Computed values

beta-Nb2C by r2SCAN → critical temperature T_c (Coulomb pseudopotential μ* = 0.10) 0.28 K, critical temperature T_c (Coulomb pseudopotential μ* = 0.16) 0.00 K
Sc8Te (space group P-62m) by PBEsol + spin-orbit coupling → critical temperature T_c (Coulomb pseudopotential μ* = 0.10) 0.24 K, critical temperature T_c (Coulomb pseudopotential μ* = 0.16) 0.00 K
NbNi3 (space group Pmmn) by r2SCAN → critical temperature T_c (Coulomb pseudopotential μ* = 0.10) 0.00 K, critical temperature T_c (Coulomb pseudopotential μ* = 0.16) 0.00 K
CaPtSi (space group P213) by PBEsol + spin-orbit coupling → critical temperature T_c (Coulomb pseudopotential μ* = 0.10) 0.00 K, critical temperature T_c (Coulomb pseudopotential μ* = 0.16) 0.00 K
HfNi2Sb (space group No. 194) by r2SCAN → critical temperature T_c (Coulomb pseudopotential μ* = 0.10) 1.5 K, critical temperature T_c (Coulomb pseudopotential μ* = 0.16) 0.40 K
Y2PdPt3Al2 (space group P3m1) by r2SCAN → critical temperature T_c (Coulomb pseudopotential μ* = 0.10) 0.24 K, critical temperature T_c (Coulomb pseudopotential μ* = 0.16) 0.00 K
Ni2GeSi (space group No. 26) by r2SCAN → critical temperature T_c (Coulomb pseudopotential μ* = 0.10) 0.00 K, critical temperature T_c (Coulomb pseudopotential μ* = 0.16) 0.00 K
Zr2Si (space group No. 140) by r2SCAN → critical temperature T_c (Coulomb pseudopotential μ* = 0.10) 0.00 K, critical temperature T_c (Coulomb pseudopotential μ* = 0.16) 0.00 K
In8IrLa2 (space group No. 123) by r2SCAN → critical temperature T_c (Coulomb pseudopotential μ* = 0.10) 0.36 K, critical temperature T_c (Coulomb pseudopotential μ* = 0.16) 0.00 K
ZnY4Te3 (space group No. 65) by r2SCAN → critical temperature T_c (Coulomb pseudopotential μ* = 0.10) 0.00 K, critical temperature T_c (Coulomb pseudopotential μ* = 0.16) 0.00 K
AlB2-type ScB2 (space group No. 191) by r2SCAN → critical temperature T_c (Coulomb pseudopotential μ* = 0.10) 0.48 K, critical temperature T_c (Coulomb pseudopotential μ* = 0.16) 0.00 K
NiRhAs (space group P4/nmm) by r2SCAN → critical temperature T_c (Coulomb pseudopotential μ* = 0.10) 0.00 K, critical temperature T_c (Coulomb pseudopotential μ* = 0.16) 0.00 K
Y2AgIn (space group Fm-3m) by r2SCAN → critical temperature T_c (Coulomb pseudopotential μ* = 0.10) 0.21 K, critical temperature T_c (Coulomb pseudopotential μ* = 0.16) 0.00 K
Ca3Ni4Si4 (space group I-43m) by r2SCAN → critical temperature T_c (Coulomb pseudopotential μ* = 0.10) 0.56 K, critical temperature T_c (Coulomb pseudopotential μ* = 0.16) 0.00 K
In5ZnS8 (space group No. 216) by r2SCAN → critical temperature T_c (Coulomb pseudopotential μ* = 0.10) 2.0 K, critical temperature T_c (Coulomb pseudopotential μ* = 0.16) 0.63 K
CaGe3 (space group No. 139) by r2SCAN → critical temperature T_c (Coulomb pseudopotential μ* = 0.10) 8.5 K, critical temperature T_c (Coulomb pseudopotential μ* = 0.16) 5.7 K
C49 TiGe2 by r2SCAN → critical temperature T_c (Coulomb pseudopotential μ* = 0.10) 0.00 K, critical temperature T_c (Coulomb pseudopotential μ* = 0.16) 0.00 K
BaZnIn2Sn (space group I4mm) by r2SCAN → critical temperature T_c (Coulomb pseudopotential μ* = 0.10) 0.00 K, critical temperature T_c (Coulomb pseudopotential μ* = 0.16) 0.00 K
Rh5La2B4 (space group No. 69) by r2SCAN → critical temperature T_c (Coulomb pseudopotential μ* = 0.10) 0.32 K, critical temperature T_c (Coulomb pseudopotential μ* = 0.16) 0.00 K
cubic perovskite NbBaO3 (space group No. 221) by r2SCAN → critical temperature T_c (Coulomb pseudopotential μ* = 0.10) 0.00 K, critical temperature T_c (Coulomb pseudopotential μ* = 0.16) 0.00 K
ZrGeTe (space group No. 129) by r2SCAN → critical temperature T_c (Coulomb pseudopotential μ* = 0.10) 0.00 K, critical temperature T_c (Coulomb pseudopotential μ* = 0.16) 0.00 K
Zr3ZnC (space group Cmcm) by r2SCAN → critical temperature T_c (Coulomb pseudopotential μ* = 0.10) 1.6 K, critical temperature T_c (Coulomb pseudopotential μ* = 0.16) 0.42 K
Heusler Rh2CuSn (space group Fm-3m) by PBEsol + spin-orbit coupling → critical temperature T_c (Coulomb pseudopotential μ* = 0.10) 0.00 K, critical temperature T_c (Coulomb pseudopotential μ* = 0.16) 0.00 K
Cd2Au4Sr (space group No. 139) by PBEsol + spin-orbit coupling → critical temperature T_c (Coulomb pseudopotential μ* = 0.10) 0.00 K, critical temperature T_c (Coulomb pseudopotential μ* = 0.16) 0.00 K
CuZr4P (space group No. 124) by r2SCAN → critical temperature T_c (Coulomb pseudopotential μ* = 0.10) 1.3 K, critical temperature T_c (Coulomb pseudopotential μ* = 0.16) 0.30 K
NiWP (space group No. 189) by PBEsol + spin-orbit coupling → critical temperature T_c (Coulomb pseudopotential μ* = 0.10) 9.3 K, critical temperature T_c (Coulomb pseudopotential μ* = 0.16) 5.2 K
LaPdIn2 (space group Cmcm) by r2SCAN → critical temperature T_c (Coulomb pseudopotential μ* = 0.10) 3.8 K, critical temperature T_c (Coulomb pseudopotential μ* = 0.16) 2.1 K
tetradymite-type Hf2PTe2 (space group No. 166) by r2SCAN → critical temperature T_c (Coulomb pseudopotential μ* = 0.10) 0.41 K, critical temperature T_c (Coulomb pseudopotential μ* = 0.16) 0.00 K
Rh3Tl2S2 (space group R-3m) by PBEsol + spin-orbit coupling → critical temperature T_c (Coulomb pseudopotential μ* = 0.10) 5.6 K, critical temperature T_c (Coulomb pseudopotential μ* = 0.16) 3.2 K
PtCa2Ge3 (space group No. 191) by PBEsol + spin-orbit coupling → critical temperature T_c (Coulomb pseudopotential μ* = 0.10) 0.00 K, critical temperature T_c (Coulomb pseudopotential μ* = 0.16) 0.00 K
MoHfAs (space group No. 189) by r2SCAN → critical temperature T_c (Coulomb pseudopotential μ* = 0.10) 0.35 K, critical temperature T_c (Coulomb pseudopotential μ* = 0.16) 0.00 K
YRhGe (space group Pnma) by r2SCAN → critical temperature T_c (Coulomb pseudopotential μ* = 0.10) 0.47 K, critical temperature T_c (Coulomb pseudopotential μ* = 0.16) 0.00 K